Simulation summary

According to transition-state theory on rev-vdW-DF2//r²SCAN+rVV10, the reaction CF3C2H4SH → C3H4F3S* + H* (by S-H scission) on pristine Mo(110) (1.12 nm² surface unit cell, gas-phase pressure of 10 Pa) (remark: this method missed its lab check on sticking probabilities) has a log10(r_net / s⁻¹) per site at 150 °C, competing reactions neglected of 4.4, a log10(r_net / s⁻¹) per site at 250 °C, competing reactions neglected of 4.3, a log10(r_net / s⁻¹) per site at 350 °C, competing reactions neglected of 4.3 and a log10(r_net / s⁻¹) per site at 450 °C, competing reactions neglected of 4.2.

At the TASK on r²SCAN geometries level, InGaZnO4 (R3m) with Si on 11.1% of the Zn sites (1.4×10²¹ cm⁻³) (crystal with Ga and Zn in separate layers, periodic array of neutral dopants, at the undoped r2SCAN lattice, no spin-orbit coupling) (remark: not checked against measurements) shows a free-electron-to-donor ratio n/ND of 2.

At the rev-vdW-DF2 level, In in place of one Rh atom 4.3 Å below the Al/Rh-terminated RhAl(110) surface shows an In height above the topmost atoms of the clean surface of -4.23 Å, an off-centre displacement of the indium atom of 0.11 Å, a minimum In–Al interatomic distance of 2.71 Å, a minimum In–Rh interatomic distance of 2.86 Å, a net charge on indium (Bader partitioning) of -0.30 e and a Δr_max (host atoms) of 0.24 Å.

According to LDA, wurtzite AlN with Be on 2.08% of the cation sites and O on 2.08% of the anion sites (stress-free, one quasi-random Al47BeN47O cell) (remark: the same calculation in r2SCAN+rVV10 missed its lab check) has an ε∞,⊥ of 4.42 and an optical dielectric constant along the c-axis of 4.63.

At the rev-vdW-DF2 level, the band of the rock of SiH2 bonded to Cl and O (mixed with the twist of SiH2 bonded to Cl and O; one mode per cell) at the reacting site after the step O-H* + SiH2Cl2 → O-SiH2Cl* + HCl on hydroxylated (0001) surface of α-Al2O3 at a bridging OH coverage of 15.3 nm⁻² (A_cell = 1.4 nm²) (remark: such values missed their lab check in r2SCAN+rVV10; the product may have lower forms) shows a harmonic normal-mode frequency of 651 1/cm.

According to HSE06-D3(BJ)//r²SCAN+rVV10, the reaction O-H* + HfCp(NMe2)3 → O-Hf(C5H5)(NMe2)2* + HNMe2 (HfCp(NMe2)3 = (cyclopentadienyl)tris(dimethylamido)hafnium) at a full inhibitor layer of 3-hexyne (bound by hexyne + H* → C6H11*; 2.5 per nm²) on a-HfO2 (6.7 OH/nm²) (slab cell with a surface area of 1.19 nm²) (remark: not checked against measurements; a surface atom is drawn up, over an unknown barrier; one patch of a glass that a learned potential made) has an E(adsorbed products) − E(separated reactants) of 0.71 eV and a reaction energy between isolated reactants and isolated products of 0.16 eV.

At the ωB97M-V/SMD//B3LYP-D4 with 12 explicit outer waters level, [MoCl6]- (solvent: water) (octahedrally coordinated, doublet spin state) shows a total IAO charge on the outer water molecules of -0.10 e.

According to r²SCAN, a Si dangling bond (backed by two Si and one Ge, a centre of the Pb family) near the interface of SiO2 on biaxially strained Si0.75Ge0.25(001) (in-plane lattice constant of Si) (0.9 Å into the Si0.75Ge0.25 from interface 1, total charge 0, reaction: Si-H + HCl → Si-Cl + H2) (remark: one path at one site in one model; only H's modes are counted; not checked against measurements) has a zero-point vibrational energy (ZPVE) correction to the forward barrier height, with H of -0.064 eV, a change in forward barrier height due to zero-point energy, deuterated of -0.045 eV, a zero-point correction to the reverse barrier with hydrogen of -0.021 eV, a zero-point energy correction to the reverse barrier for deuterium of -0.015 eV, a ZPE correction to the reaction energy (H) of -0.043 eV and a ZPE correction to the reaction energy (D) of -0.031 eV.